Q: What does PET-OMat-S (machine-learned potential) give for Sc4C3P in R-3m?
A: The enthalpy of formation is -0.5 eV atom⁻¹.